* the reaction NH3* + O* → NH2* + OH* on Al/Rh-terminated RhAl(110): harmonic transition-state theory on rev-vdW-DF2 (remark: this method missed its lab check on barriers) log10 of the forward rate constant in s⁻¹ (200 °C, per site at unit coverages) 4.6, log10 of the forward rate constant in s⁻¹ (300 °C, per site at unit coverages) 5.8, log10 of the forward rate constant in s⁻¹ (400 °C, per site at unit coverages) 6.8, log10 of the backward rate constant in s⁻¹ (300 °C, per site at unit coverages) 8.5
* the reaction (CH3)2NNH2* → N(CH3)2* + NH2* on Ru(0001) precovered with 1.9 (EtCp) per nm², 1.59 nm² cell: harmonic transition-state theory on optB88-vdW//rev-vdW-DF2 (remark: the same calculation in rev-vdW-DF2 missed its lab check on clean surfaces' barriers; may be too fast, as any rise to the separated fragments isn't counted) log10 of the forward rate constant in s⁻¹ (200 °C) 11.5, log10 of the forward rate constant in s⁻¹ (300 °C) 11.8, log10 of the forward rate constant in s⁻¹ (400 °C) 12.0
* reaction Si₂Cl₆(a) → SiCl₂SiCl₃(a) + Cl(a) on δ-Ni₂Si(100), Ni termination, b < a < c axis convention: harmonic transition-state theory on r2SCAN+rVV10//rev-vdW-DF2 (remark: the same calculation in rev-vdW-DF2 missed its lab check on barriers; the saddle is mainly another motion than the bond's breaking) log10 of the forward rate constant in s⁻¹ (200 °C) 8.9, log10 of the forward rate constant in s⁻¹ (300 °C) 9.5, log10 of the forward rate constant in s⁻¹ (400 °C) 9.9, log10 of the reaction probability per collision from the gas (300 °C) 0.0
* dissociation of adsorbed SiHI into adsorbed SiI and adsorbed H on the Si-terminated (021) surface of C49-TiSi₂ (indexed with a < c < b): harmonic transition-state theory on rev-vdW-DF2 (remark: this method missed its lab check on barriers) log10 of the forward rate constant in s⁻¹ (200 °C) 11.2, log10 of the forward rate constant in s⁻¹ (300 °C) 11.5, log10 of the forward rate constant in s⁻¹ (400 °C) 11.8, log10 of the backward rate constant in s⁻¹ (300 °C, per site at unit coverages) 7.0
* reaction TaBr₅* + AlI₃* → AlBrI₃* + TaBr₄* on the Al-terminated Al₃Ta(110) surface: harmonic transition-state theory on RPBE//rev-vdW-DF2 (remark: further bonds break past the saddle) log10 of the forward rate constant in s⁻¹ (200 °C, per site at unit coverages) 0.3, log10 of the forward rate constant in s⁻¹ (300 °C, per site at unit coverages) 2.4, log10 of the forward rate constant in s⁻¹ (400 °C, per site at unit coverages) 3.9
* surface reaction CCCCC_ads → CCCC_ads + C_ads at the Si-terminated (10-12) surface of NbSi₂: harmonic transition-state theory on optB88-vdW//rev-vdW-DF2 (remark: the same calculation in rev-vdW-DF2 missed its lab check on barriers; the surface itself rearranges) log10 of the forward rate constant in s⁻¹ (200 °C) -1.1, log10 of the forward rate constant in s⁻¹ (300 °C) 1.3, log10 of the forward rate constant in s⁻¹ (400 °C) 3.0, log10 of the backward rate constant in s⁻¹ (300 °C, per site at unit coverages) -2.8
* breakdown of Hf(NH)I₂ already adsorbed on Hf/N-terminated HfN(100) into HfI₂* and NH*: harmonic transition-state theory on rev-vdW-DF2 (remark: this method missed its lab check on barriers; the program warned about an electronic state) log10 of the forward rate constant in s⁻¹ (200 °C) -10.0, log10 of the forward rate constant in s⁻¹ (300 °C) -5.9, log10 of the forward rate constant in s⁻¹ (400 °C) -3.0, log10 of the backward rate constant in s⁻¹ (300 °C, per site at unit coverages) 8.1
* Al–CH₃CH(CH₂)CH₃ bond scission in Al(CH₃CH(CH₂)CH₃)2I* yielding Al(CH₃CH(CH₂)CH₃)I* and CH₃CH(CH₂)CH₃* on the Al/Sc-terminated Al₃Sc(111) slab: harmonic transition-state theory on optB88-vdW//rev-vdW-DF2 (remark: the same calculation in rev-vdW-DF2 missed its lab check on barriers; an adsorbate has partly split) log10 of the forward rate constant in s⁻¹ (200 °C) 5.0, log10 of the forward rate constant in s⁻¹ (300 °C) 6.3, log10 of the forward rate constant in s⁻¹ (400 °C) 7.2
* reaction Co(CH3CH(CH2)CH3)Cl* → CoCl* + CH3CH(CH2)CH3* on Al/Co-terminated CoAl(110): harmonic transition-state theory on r2SCAN+rVV10//rev-vdW-DF2 (remark: the same calculation in rev-vdW-DF2 missed its lab check on barriers; the energy of spin polarization is rev-vdW-DF2's; the program warned about an electronic state; may be too high, as its change with spin is borrowed; the slab's lower magnetic state isn't used) log10 of the forward rate constant in s⁻¹ (200 °C) 8.7, log10 of the forward rate constant in s⁻¹ (300 °C) 9.7, log10 of the forward rate constant in s⁻¹ (400 °C) 10.3, log10 of the backward rate constant in s⁻¹ (300 °C, per site at unit coverages) 6.3
* CHCHCHCC* → CCHCHCC* + H* on the Mo/N-terminated β-Mo₂N(001) surface: harmonic transition-state theory on rev-vdW-DF2 (remark: this method missed its lab check on barriers) log10 of the forward rate constant in s⁻¹ (200 °C) 4.8, log10 of the forward rate constant in s⁻¹ (300 °C) 6.4, log10 of the forward rate constant in s⁻¹ (400 °C) 7.5, log10 of the backward rate constant in s⁻¹ (300 °C, per site at unit coverages) 6.2
* surface reaction SiF₃CH₃_ads → CH₃_ads + SiF₃_ads on tetragonal WSi₂(112), Si termination: harmonic transition-state theory on RPBE//rev-vdW-DF2 (remark: the reactant is unbound in this method, so this means little) log10 of the forward rate constant in s⁻¹ (200 °C) -6.4, log10 of the forward rate constant in s⁻¹ (300 °C) -3.2, log10 of the forward rate constant in s⁻¹ (400 °C) -1.0
* the reaction MoOF4* → MoOF3* + F* on Mo(110): harmonic transition-state theory on RPBE//rev-vdW-DF2 (remark: it probably has a faster way to split) log10 of the forward rate constant in s⁻¹ (200 °C) 8.5, log10 of the forward rate constant in s⁻¹ (300 °C) 9.2, log10 of the forward rate constant in s⁻¹ (400 °C) 9.7, log10 of the backward rate constant in s⁻¹ (300 °C, per site at unit coverages) 1.7, log10 of the reaction probability per collision from the gas (300 °C) 0.0
* CHCO(ads) → CHC(ads) + O(ads) on the Cu(111) surface: harmonic transition-state theory on r2SCAN+rVV10//rev-vdW-DF2 (remark: the same calculation in rev-vdW-DF2 missed its lab check on barriers) log10 of the forward rate constant in s⁻¹ (200 °C) -10.9, log10 of the forward rate constant in s⁻¹ (300 °C) -6.9, log10 of the forward rate constant in s⁻¹ (400 °C) -4.1, log10 of the backward rate constant in s⁻¹ (300 °C, per site at unit coverages) -0.8
* reaction TiCpCl3* → Ti(cyclo[CCHCHCHCH])Cl3* + H* on Al-terminated γ-TiAl(110): harmonic transition-state theory on optB88-vdW//rev-vdW-DF2 (remark: the same calculation in rev-vdW-DF2 missed its lab check on barriers) log10 of the forward rate constant in s⁻¹ (200 °C) 1.7, log10 of the forward rate constant in s⁻¹ (300 °C) 3.5, log10 of the forward rate constant in s⁻¹ (400 °C) 4.9, log10 of the backward rate constant in s⁻¹ (300 °C, per site at unit coverages) -2.7, log10 of the reaction probability per collision from the gas (300 °C) -4.2
* surface reaction CH₂C_ads → CH₂_ads + C_ads over Pt(111): harmonic transition-state theory on optB88-vdW//rev-vdW-DF2 (remark: the same calculation in rev-vdW-DF2 missed its lab check on barriers) log10 of the forward rate constant in s⁻¹ (200 °C) -8.4, log10 of the forward rate constant in s⁻¹ (300 °C) -4.6, log10 of the forward rate constant in s⁻¹ (400 °C) -2.0, log10 of the backward rate constant in s⁻¹ (300 °C, per site at unit coverages) 0.7
* dissociation of adsorbed AlH₂(N(CH₃)₂) into adsorbed AlH₂ and adsorbed N(CH₃)₂ on Al-terminated Al₃Ti(110): harmonic transition-state theory on r2SCAN+rVV10//rev-vdW-DF2 (remark: the same calculation in rev-vdW-DF2 missed its lab check on barriers) log10 of the forward rate constant in s⁻¹ (200 °C) 3.6, log10 of the forward rate constant in s⁻¹ (300 °C) 5.3, log10 of the forward rate constant in s⁻¹ (400 °C) 6.5, log10 of the backward rate constant in s⁻¹ (300 °C, per site at unit coverages) 7.6, log10 of the reaction probability per collision from the gas (300 °C) 0.0
* decomposition of adsorbed RhO(acac) to adsorbed Rh(acac) and an adsorbed O atom on Rh(211), acac: acetylacetonate: harmonic transition-state theory on r2SCAN+rVV10//rev-vdW-DF2 (remark: the same calculation in rev-vdW-DF2 missed its lab check on barriers; the slab's lower magnetic state isn't used) log10 of the forward rate constant in s⁻¹ (200 °C) 7.1, log10 of the forward rate constant in s⁻¹ (300 °C) 8.1, log10 of the forward rate constant in s⁻¹ (400 °C) 8.8, log10 of the backward rate constant in s⁻¹ (300 °C, per site at unit coverages) 8.7
* reaction Co(cyclo[C(CHCH3)CHCHCHCH])(EtCp)* → Co(EtCp)* + cyclo[C(CHCH3)CHCHCHCH]* on Si-terminated CoSi2(111): harmonic transition-state theory on optB88-vdW//rev-vdW-DF2 (remark: the same calculation in rev-vdW-DF2 missed its lab check on barriers; the saddle is mainly another motion than the bond's breaking) log10 of the forward rate constant in s⁻¹ (200 °C) -4.8, log10 of the forward rate constant in s⁻¹ (300 °C) -1.6, log10 of the forward rate constant in s⁻¹ (400 °C) 0.6, log10 of the backward rate constant in s⁻¹ (300 °C, per site at unit coverages) -13.2
* reaction [CH3][N]1[Si]2[N]([CH3])[C]12[CH3]* → cyclo[C(CH3)N(CH3)SiN(CH3)]* on Ir(111): harmonic transition-state theory on RPBE//rev-vdW-DF2 (remark: an earlier saddle may be higher; further bonds break past the saddle) log10 of the forward rate constant in s⁻¹ (200 °C) -12.0, log10 of the forward rate constant in s⁻¹ (300 °C) -8.4, log10 of the forward rate constant in s⁻¹ (400 °C) -5.8, log10 of the backward rate constant in s⁻¹ (300 °C) 7.9
* reaction Al(N(CH3)2)2(Me-amd)* → Al(N(CH3)2)(Me-amd)* + N(CH3)2* on Al-terminated θ-CuAl2(001), Me-amd: N,N'-dimethylacetamidinate: harmonic transition-state theory on optB88-vdW//rev-vdW-DF2 (remark: the same calculation in rev-vdW-DF2 missed its lab check on barriers) log10 of the forward rate constant in s⁻¹ (200 °C) 2.0, log10 of the forward rate constant in s⁻¹ (300 °C) 4.1, log10 of the forward rate constant in s⁻¹ (400 °C) 5.6, log10 of the backward rate constant in s⁻¹ (300 °C, per site at unit coverages) 4.4, log10 of the reaction probability per collision from the gas (300 °C) 0.0
* the reaction Ti(NH2)Br* → Ti(NH2)* + Br* on N/Ti-terminated TiN(100): harmonic transition-state theory on optB88-vdW//rev-vdW-DF2 (remark: the same calculation in rev-vdW-DF2 missed its lab check on barriers) log10 of the forward rate constant in s⁻¹ (200 °C) -2.6, log10 of the forward rate constant in s⁻¹ (300 °C) 0.3, log10 of the forward rate constant in s⁻¹ (400 °C) 2.1, log10 of the backward rate constant in s⁻¹ (300 °C, per site at unit coverages) 13.0
* elementary step SiCl₂OCH₃* + * → SiClOCH₃* + Cl* on TaSi₂(10-12) with Si termination: harmonic transition-state theory on r2SCAN+rVV10//rev-vdW-DF2 (remark: the same calculation in rev-vdW-DF2 missed its lab check on barriers; the surface itself rearranges) log10 of the forward rate constant in s⁻¹ (200 °C) 6.0, log10 of the forward rate constant in s⁻¹ (300 °C) 7.0, log10 of the forward rate constant in s⁻¹ (400 °C) 7.7, log10 of the backward rate constant in s⁻¹ (300 °C, per site at unit coverages) 7.9
* the reaction ZrBr3* → ZrBr2* + Br* on Si-terminated ZrSi2(021) (axes c < a < b): harmonic transition-state theory on optB88-vdW//rev-vdW-DF2 (remark: the same calculation in rev-vdW-DF2 missed its lab check on barriers) log10 of the forward rate constant in s⁻¹ (200 °C) 5.4, log10 of the forward rate constant in s⁻¹ (300 °C) 6.7, log10 of the forward rate constant in s⁻¹ (400 °C) 7.6, log10 of the backward rate constant in s⁻¹ (300 °C, per site at unit coverages) 6.3
* reaction Co(acac)* + H* → Co* + Hacac* on Co/Si-terminated CoSi(100), Hacac: acetylacetone (enol), acac: acetylacetonate: harmonic transition-state theory on RPBE//rev-vdW-DF2 (remark: the saddle is only one stage's, and another may be higher; DFT didn't follow the whole path) log10 of the forward rate constant in s⁻¹ (200 °C, per site at unit coverages) -7.7, log10 of the forward rate constant in s⁻¹ (300 °C, per site at unit coverages) -4.1, log10 of the forward rate constant in s⁻¹ (400 °C, per site at unit coverages) -1.6, log10 of the backward rate constant in s⁻¹ (300 °C, per site at unit coverages) 2.5
* elementary step NH₃* + * → NH₂* + H* on RuAl(100) with Al termination: harmonic transition-state theory on RPBE//rev-vdW-DF2 log10 of the forward rate constant in s⁻¹ (200 °C) 2.6, log10 of the forward rate constant in s⁻¹ (300 °C) 4.3, log10 of the forward rate constant in s⁻¹ (400 °C) 5.5, log10 of the backward rate constant in s⁻¹ (300 °C, per site at unit coverages) 1.1, log10 of the reaction probability per collision from the gas (300 °C) -6.7
* scission of chemisorbed SiCl₂ into adsorbed SiCl and adsorbed Cl on CsCl-type RuSi(110) with Ru/Si termination: harmonic transition-state theory on r2SCAN+rVV10//rev-vdW-DF2 (remark: the same calculation in rev-vdW-DF2 missed its lab check on barriers) log10 of the forward rate constant in s⁻¹ (200 °C) 6.4, log10 of the forward rate constant in s⁻¹ (300 °C) 7.4, log10 of the forward rate constant in s⁻¹ (400 °C) 8.2, log10 of the backward rate constant in s⁻¹ (300 °C, per site at unit coverages) 10.7, log10 of the reaction probability per collision from the gas (300 °C) 0.0
* surface reaction CHCC_ads → CH_ads + C2_ads on tetragonal MoSi₂(112), Si termination: harmonic transition-state theory on rev-vdW-DF2 (remark: this method missed its lab check on barriers; the surface itself rearranges; a much lower path may exist) log10 of the forward rate constant in s⁻¹ (200 °C) -8.8, log10 of the forward rate constant in s⁻¹ (300 °C) -5.0, log10 of the forward rate constant in s⁻¹ (400 °C) -2.3, log10 of the backward rate constant in s⁻¹ (300 °C, per site at unit coverages) 2.0
* reaction WHCp2* → WH(Cp)* + (Cp)* on W(110): harmonic transition-state theory on r2SCAN+rVV10//rev-vdW-DF2 (remark: the same calculation in rev-vdW-DF2 missed its lab check on barriers) log10 of the forward rate constant in s⁻¹ (200 °C) 9.9, log10 of the forward rate constant in s⁻¹ (300 °C) 10.4, log10 of the forward rate constant in s⁻¹ (400 °C) 10.7, log10 of the backward rate constant in s⁻¹ (300 °C, per site at unit coverages) 6.6
* the reaction Al(CH2CHCH2)(N(CH3)2)2* → Al(CH2CHCH2)(N(CH3)2)* + N(CH3)2* on Al/Ir-terminated IrAl(110): harmonic transition-state theory on rev-vdW-DF2 (remark: this method missed its lab check on barriers) log10 of the forward rate constant in s⁻¹ (200 °C) 3.7, log10 of the forward rate constant in s⁻¹ (300 °C) 5.4, log10 of the forward rate constant in s⁻¹ (400 °C) 6.6, log10 of the backward rate constant in s⁻¹ (300 °C, per site at unit coverages) 6.9, log10 of the reaction probability per collision from the gas (300 °C) 0.0
* the reaction SiH2Cl* → SiH2* + Cl* on Si-terminated IrSi(011) (axes b < a < c): harmonic transition-state theory on rev-vdW-DF2 (remark: this method missed its lab check on barriers) log10 of the forward rate constant in s⁻¹ (200 °C) 11.4, log10 of the forward rate constant in s⁻¹ (300 °C) 11.7, log10 of the forward rate constant in s⁻¹ (400 °C) 11.9, log10 of the backward rate constant in s⁻¹ (300 °C, per site at unit coverages) 8.9
* surface reaction HCHO* → HCO* + H* on the Si-terminated MnP-type RhSi(011) surface (axes b < a < c): harmonic transition-state theory on r2SCAN+rVV10//rev-vdW-DF2 (remark: the same calculation in rev-vdW-DF2 missed its lab check on barriers) log10 of the forward rate constant in s⁻¹ (200 °C) 3.8, log10 of the forward rate constant in s⁻¹ (300 °C) 5.4, log10 of the forward rate constant in s⁻¹ (400 °C) 6.5, log10 of the backward rate constant in s⁻¹ (300 °C, per site at unit coverages) 8.4, log10 of the reaction probability per collision from the gas (300 °C) 0.0